Formula, System, Theory, Remark, "Log10 of the equilibrium fractional coverage by the intact molecule, ignoring reactions (250 °C)"
a-SiO2 slab with 4.1 surface OH per nm², "tetrakis(dimethylamido)hafnium adsorbed on a full inhibitor layer of methanesulfonic acid (bound by MeSO3H + OH* → CH3SO3* + H2O; 3.4 per nm²), less one molecule per cell,, in-plane cell area 1.45 nm², pressure of the gas 10 Pa", transition-state theory on rev-vdW-DF2//r²SCAN+rVV10, not checked against measurements; one patch of a glass that a learned potential made; the slab has a lower form; with estimated vibrations, -13.6
hydroxylated m-ZrO2(-111) with 4.5 × 10¹⁴ bridging OH/cm², "bis(ethylcyclopentadienyl)ruthenium adsorbed on a full inhibitor layer of butylphosphonic acid (bound by BuPO3H2 + OH* → PC4H10O3* + H2O; 4.5 per nm²), less one molecule per cell,, in-plane cell area 1.33 nm², pressure of the gas 10 Pa", transition-state theory on r²SCAN+rVV10, not checked against measurements; the reference layer relaxed to a lower form; with estimated vibrations, -5.9